Calculated properties

With RPBE at r2SCAN's lattice, we obtain for Al on Si's site next to P on Si's site in 4H-SiC (P63mc) (4H polytype, charge 0, C1 symmetry, atom: the defect's P, with 4 C as neighbours) a single-atom (Einstein) wavenumber (stiffest axis, with all other atoms held) of 534 cm-1.